Simulation summary

Q: What does HSE06+D3 give for ZrAs₂O₆F₂ in P3̄m1, #164 (at 2 GPa)?
A: The length of lattice vector a is 5.700 angstrom, the crystal density is 4.089 g/cc, the mean nearest-neighbour (NN) spacing is 1.697 angstrom, the shortest F–X distance (X in the first shell) is 1.706 angstrom and the distance from fluorine to the furthest atom in its first coordination sphere is 1.706 angstrom.

Task: estimate the DFT-r2SCAN result for InGaN2 in P3m1 (at 3 GPa).
Answer: length of lattice vector a 3.343 angstrom, unit-cell parameter c 5.482 angstrom, crystal density 6.652 g/cc, mean nearest-neighbour (NN) spacing 1.986 angstrom, shortest In–X distance (X in the first shell) 2.096 angstrom and distance from indium to the furthest atom in its first coordination sphere 2.164 angstrom

Task: estimate the DFT-r2SCAN result for CdZn₂S₃ in Cc, #9.
Answer: length of lattice vector a 6.786 angstrom, cell parameter along the b axis 11.80 angstrom, unit-cell parameter c 6.761 angstrom, crystal density 4.404 g/cc, mean nearest-neighbour (NN) spacing 2.365 angstrom and cell angle beta (conventional cell) 109.1 degrees

Task: estimate the DFT-r2SCAN result for In₂GaAlP₃Sb in Cm, #8.
Answer: length of lattice vector a 8.291 angstrom, cell parameter along the b axis 8.217 angstrom, unit-cell parameter c 5.876 angstrom, crystal density 4.488 g/cc, mean nearest-neighbour (NN) spacing 2.474 angstrom and cell angle beta (conventional cell) 90.05 degrees